DFT results

Task: estimate the DFT (PBEsol) result for phosphorus incorporated on the boron sublattice in hexagonal rhenium diboride (P6_3/mmc) (doped with 6.25% phosphorus).
Answer: DOS within ~0.4 eV of E_F 0.165 states/eV per atom

Q: What does DFT (PBEsol) give for half-Heusler ScAuSn (F-43m)?
A: The calculated energy gap between occupied and unoccupied states is 0.139 eV.

Q: What does DFT (PBE) give for Pb substituting for Nb in Nb (Im-3m) (1 in 32)?
A: The unit cell dimension a is 3.317 Å, the ⟨d⟩ from the doped site to its 8 NNs is 2.956 Å and the change in average atomic volume is 0.882 %.

Task: estimate the DFT (PBEsol) result for boron incorporated on the phosphorus sublattice in cubic silicon diphosphide (substitution level 1/16).
Answer: DOS within ~0.4 eV of E_F 0.213 states/eV per atom

Q: What does DFT (PBE) give for a (010)-oriented brookite titania surface (d_slab = 13.9 Å)?
A: The γ_surf is 0.82 J/m2.
As measured, TiO2 (brookite, Pbca) has a mean surface energy of 1 J/m² (calorimetry).

Q: What does r2SCAN meta-GGA give for the (001) surface of FeMoSi2 (P21) (9.4 Å film) (remark: doubtful: it includes the strain energy of another functional's geometry)?
A: The γ_surf is 2.27 J/m2.

Task: estimate the optB88-vdW result for neutral selenium on the tellurium site (site 4 of 4) in Bi3Te2Se (P3m1) (36-atom cell, μ_i = μ_i(pure element)) (remark: doubtful: it includes the strain energy of another functional's geometry).
Answer: formation enthalpy -0.39 eV

Q: What does PBE+D4 give for SeS2 (selenium disulfide) (C2) (remark: doubtful: the cell and its end members may not have kept one structure)?
A: The mixing energy relative to S and Se in the P3121 structure is 27.45 meV per atom.

Task: estimate the DFT (PBE) result for V2RuCoSi2 (Pmn2_1).
Answer: DOS within ~0.4 eV of E_F 0.917 states/eV per atom

Task: estimate the MACE-MPA-0 (machine-learned potential) result for RuCuAl4 (I422).
Answer: heat of formation -0.39 eV atom⁻¹

Task: estimate the DFT-LDA result for yttrium incorporated on the zirconium sublattice in ordered Hf0.75Zr0.25O2 (P-42m) (substitution level 1/4) (remark: doubtful).
Answer: cell spin magnetic moment 0.002 μB and largest single-site spin moment (m_max) 0.000 μB

Task: estimate the DFT (PBE) result for a neutral vacant oxygen site (6-fold site) in Sr2RuNbO6 (I4/m) (30-atom cell, μ_i = μ_i(pure element)).
Answer: formation enthalpy 4.67 eV

Q: What does PBEsol+D3 give for BiTeI (bismuth telluride iodide) (P6_3mc)?
A: The electron effective mass is 0.32 m0.

Task: estimate the r2SCAN meta-GGA result for a neutral Ag vacancy in AgPdAl2 (Fm-3m) (32-atom cell).
Answer: DOS within ~0.4 eV of E_F 0.205 states/eV per atom

Task: estimate the HSEsol result for O3-type NaCrS2 (R-3m).
Answer: largest single-site spin moment (m_max) 2.890 μB
Experimentally, NaCrS2 (R-3m) has an ordered moment of 2.48 μB (for Cr, powder neutron diffraction).

Task: estimate the DFT (PBEsol) result for tin incorporated on the indium sublattice (site 3 of 3) in ordered In1.5Ga0.5O3 (R3) (substitution level 1/12).
Answer: unit cell dimension a 5.409 Å, lattice constant c 14.26 Å, ⟨d⟩ from the doped site to its 6 NNs 2.125 Å and change in average atomic volume 0.819 %